First-principles data

## rhombohedral Cd₅MgTe₆ (R3, No. 146)
AM05 results
computed band gap Eg: 1.07 eV

## LaAlF6 (R-3)
AM05 results
remark: without LO-TO splitting
highest Γ-point phonon frequency: 632 cm^-1

## rhombohedral ScLuCS (R3m, No. 160)
HSE12s results
remark: doubtful
computed band gap Eg: 0.34 eV

## B2 CoSi
MS-B86bl results
magnetic moment per atom: 0.45 μ_B/atom

## chalcopyrite MgGeP₂
DFT-LDA results
cell volume per atom: 21.5 Å3/atom

## monoclinic Pt₃Ru₆NbTa₂ (C2/m, No. 12), under 8 GPa
HSEsol results
cell volume per atom: 14.0 Å3/atom

## tetragonal InAgAuCu (I4̄m2, No. 119)
r2SCAN-L results
density of states within about 0.2 eV of the Fermi energy: 0.313 states/eV per atom
mean magnitude of the group velocity on the Fermi surface: 11.38 10⁵ m/s

## hexagonal Zn₃PtMg₃Ge₂ (P6̄2m, No. 189)
r2SCAN meta-GGA results
electron-phonon resistivity at 300 K: 14.1 micro-ohm cm